Crystal  Case  Method  Remark  E_ads for reactive adsorption from the gas phase (negative if exothermic) [eV]
ZnEt2 adsorbed on bare β-Ga2O3(010)  coverage 0.73 per nm², reacted: split into ZnC2H5 (on Ga and O) and C2H5 (on Ga), 1 Zn-C bond opened  r2SCAN+rVV10  not checked against measurements; the surface is metastable, as it has a lower form; other products may be lower  -3.35
atomic H adsorbed on Ge(100)-(2×1), with one H on each dimer atom  coverage 0.78 per nm², reacted: H2 (with H from the surface, unbound)  ωB97M-V//r2SCAN+rVV10  not checked against measurements; other products may be lower  -1.42
MeOH adsorbed on bare β-Si3N4(0001)  coverage 0.67 per nm², reacted: split into CH3O (on Si) and H (on N), 1 O-H bond opened  HSE06-D3//r2SCAN+rVV10  not checked against measurements; the surface is metastable, as it has a lower form  -3.96
SiMe3Cl adsorbed on bare Ru(0001)  coverage 0.99 per nm², reacted: split into SiC3H9 (on Ru) and Cl (on Ru), 1 Si-Cl bond opened  r2SCAN+rVV10  this method missed its lab check; other products may be lower  -2.24
hexafluorobutadiene adsorbed on hydroxylated wurtzite ZnO(10-10), with 3.0 terminal OH, 3.0 bridging OH and 3.0 H2O per nm²  coverage 0.75 per nm², reacted: C4HOF6 (with OH from the surface, on Zn)  r2SCAN+rVV10  not checked against measurements; other products may be lower  -1.30
Me3Ga adsorbed on adsorbate-free Rh(111)  coverage 1.01 per nm², reacted: split into GaCH3 (on Rh) and 2 × CH3 (on Rh), 2 Ga-C bonds opened  rev-vdW-DF2  the same calculation in r2SCAN+rVV10 missed its lab check  -2.62
Hf(NEt2)4 adsorbed on amorphous Al2O3 with 7.2 OH per nm²  coverage 0.45 per nm², reacted: HfC16H41N4 (with H from the surface, on O)  r2SCAN+rVV10  not checked against measurements; one small patch, and a learned potential made the glass; the surface is metastable, as it has a lower form; other products may be lower  -2.52
SiH₂Cl₂ adsorbed on bare θ-TaN(0001), ending in Ta  coverage 1.12 per nm², reacted: split into SiH2 (on Ta) and 2 × Cl (on Ta), 2 Si-Cl bonds opened  r2SCAN+rVV10  this method missed its lab check; the surface is metastable, as it has a lower form; other products may be lower  -6.48
H2O2 adsorbed on Si(100)-(2×1), with one OH and one H on each dimer, and every OH on the same side of the row  coverage 0.85 per nm², reacted: split into 2 × OH (on Si), 1 O-O bond opened  r2SCAN+rVV10  not checked against measurements; other products may be lower  -6.33
SiF₄ adsorbate on an unpassivated Si₀.₅Ge₀.₅(100) substrate, p(2×2) buckled-dimer reconstruction  coverage 0.82 per nm², reacted: split into SiF3 (on Ge) and F (on Si), 1 Si-F bond opened  HSE06-D3//r2SCAN+rVV10  the same calculation in r2SCAN+rVV10 missed its lab check; one random arrangement of the alloy; other products may be lower  -1.52
F₂/monoclinic ZrO₂(-111) adsorption system, bare surface  coverage 0.75 per nm², reacted: split into 2 × F (on Zr), 1 F-F bond opened  r2SCAN+rVV10  not checked against measurements  -4.47
SiCl₄ adsorbate on an InP(100)-(2×2) slab ending in P dimers that each hold one H atom  coverage 0.72 per nm², reacted: split into SiCl3 (on P) and Cl (on In), 1 Si-Cl bond opened  rev-vdW-DF2//r2SCAN+rVV10  not checked against measurements; other products may be lower  -0.69
atomic O adsorbed on 4H-SiC(000-1), with one H on each top C atom  coverage 1.02 per nm², reacted: OH (with H from the surface, on C)  HSE06-D3//r2SCAN+rVV10  not checked against measurements; other products may be lower  -3.78
ZnEt2 adsorbed on bare amorphous InGaZnO4  coverage 0.86 per nm², reacted: split into ZnC2H5 (on O) and C2H5 (on In), 1 Zn-C bond opened  RPBE-D3//r2SCAN+rVV10  not checked against measurements; one small patch, and a learned potential made the glass; other products may be lower  -2.44
tBuCOOH adsorbed on amorphous HfO2 with 6.7 OH per nm²  coverage 0.84 per nm², reacted: split into C5H9O2 (on Hf) and H (on O), 1 O-H bond opened  HSE06-D3//r2SCAN+rVV10  not checked against measurements; one small patch, and a learned potential made the glass; other products may be lower  -1.72
trimethylindium on a clean tantalum (110) surface  coverage 0.81 per nm², reacted: split into InCH3 (on Ta) and 2 × CH3 (on Ta), 2 In-C bonds opened  vdW-DF2  the same calculation in r2SCAN+rVV10 missed its lab check; other products may be lower  -2.92
GeH₂ on α-cristobalite SiO₂(101) with 4.9 single silanols per nm²  coverage 0.61 per nm², reacted: GeOH3 (with OH from the surface, on Si)  RPBE-D3//r2SCAN+rVV10  the same calculation in r2SCAN+rVV10 missed its lab check; other products may be lower  -0.75
atomic N adsorbed on hydroxylated anatase TiO2(001), with 4.7 terminal OH per nm²  coverage 0.78 per nm², reacted: NH (with H from the surface, on O and Ti)  RPBE-D3//r2SCAN+rVV10  not checked against measurements; the real surface's reconstruction is left out; other products may be lower  -2.17
imidazole adsorbed on Mo(110), with half a layer of O in threefold hollows (2×1)  coverage 0.89 per nm², reacted: split into C3H3N2 (on Mo) and H (on Mo), 1 C-H bond opened  rev-vdW-DF2  not checked against measurements; other products may be lower  -1.92
atomic F adsorbed on GaN(0001), with three Cl for every four top Ga atoms  coverage 0.95 per nm², reacted: on 1 Ga, Cl came loose from the slab, and in the surface 5 Ga-Cl bonds opened and 3 Ga-Cl bonds formed  HSE06-D3//r2SCAN+rVV10  not checked against measurements; the slab has an unscreened polarization field; other products may be lower  -2.18
TiCl4 adsorbed on bare Ti(0001)  coverage 0.84 per nm², reacted: split into TiCl3 (on Ti) and Cl (on Ti), 1 Ti-Cl bond opened  rev-vdW-DF2  the same calculation in r2SCAN+rVV10 missed its lab check; the program warned about an electronic state; other products may be lower  -5.54
NF₃ on TiN(111) with surface NH groups at full coverage in the next nitrogen lattice positions  coverage 1.08 per nm², reacted: split into NHF2 (with H from the surface, unbound) and F (on Ti), 1 F-N bond opened  vdW-DF2  not checked against measurements; an idealized termination; other products may be lower  -3.83
SiCl₄ on a fluorinated bixbyite In₂O₃(111) slab with 10.1 surface F per nm²  coverage 0.56 per nm², reacted: split into SiFCl2 (with F from the surface, on In and O) and 2 × Cl (on In), 2 Si-Cl bonds opened  RPBE-D3//r2SCAN+rVV10  not checked against measurements; one of several forms of this termination; other products may be lower  -1.20
EtI adsorbed on bare β-Mo2N(001)  coverage 0.69 per nm², reacted: split into C2H5 (on Mo) and I (on Mo), 1 I-C bond opened  r2SCAN+rVV10  this method missed its lab check; the surface is metastable, as it has a lower form; other products may be lower  -3.40
amorphous Si₂N₂O surface (NH₂: 1.7 nm⁻², OH: 3.4 nm⁻², NH: 3.4 nm⁻²) with adsorbed CF₃COOH  coverage 0.85 per nm², reacted: 1 of its O on 1 Si, 1 of its C on 1 N, inserted into a surface bond, and in the surface 1 Si-N bond opened  r2SCAN+rVV10  not checked against measurements; one small patch, and a learned potential made the glass; the surface is metastable, as it has a lower form; other products may be lower  -1.39
HCOOH + clean bixbyite Y₂O₃(111) system  coverage 0.52 per nm², reacted: split into CHO2 (on Y) and H (on O), 1 O-H bond opened  RPBE-D3//r2SCAN+rVV10  other products may be lower  -2.89
trimethylindium on a clean cobalt (0001) surface  coverage 1.19 per nm², reacted: split into InCH3 (on Co) and 2 × CH3 (on Co), 2 In-C bonds opened  r2SCAN+rVV10  this method missed its lab check  -3.35
HBr adsorbed on bare NiSi(010), in the setting Pnma, whose b is the shortest axis  coverage 0.89 per nm², reacted: split into Br (on Si) and H (on Si), 1 Br-H bond opened  RPBE  not checked against measurements; the thin slab distorts; the surface is metastable, as it has a lower form; other products may be lower  -1.72
NH₃ adsorption on AlN(0001) covered by OH on 0.75 and H₂O on 0.25 of the top Al atoms  coverage 1.00 per nm², reacted: NH4 (with H from the surface, unbound)  ωB97M-V//r2SCAN+rVV10  not checked against measurements; the slab has an unscreened polarization field; the surface is metastable, as it has a lower form; other products may be lower  -0.74
Br₂ on an initially clean (110) surface of NiAl  coverage 1.08 per nm², reacted: split into 2 × Br (on Al and Ni), 1 Br-Br bond opened  r2SCAN+rVV10  this method missed its lab check  -3.89
SiH₃ on O-precovered Ir(111) (quarter monolayer, fcc hollows, 2×2 periodicity)  coverage 0.98 per nm², reacted: split into Si (on Ir and O), OH (with O from the surface, unbound) and 2 × H (on Ir), 3 Si-H bonds opened  r2SCAN+rVV10  not checked against measurements; other products may be lower  -6.19